{"formula": "wurtzite GaN", "sg": "P63mc", "case": "B on Ga's site next to Mn on Ga's site, charge +2, Cs symmetry, local vibrational mode: the 7th highest of 8 found about its light atoms, in a phonon gap", "xc": "r2SCAN meta-GGA", "fraction of the mode's kinetic energy on an N atom 1.53 Å from the defect's B (largest fraction among 3 such atoms)": 0.26, "KE(N)/KE(mode) for N at 1.53 Å from defect B (2nd highest ratio of 3 such atoms)": 0.26, "proportion of the vibrational mode's kinetic energy localised on the boron of the defect": 0.19, "fraction of the mode's kinetic energy on an N atom 1.53 Å from the defect's B (3rd largest fraction among 3 such atoms)": 0.11}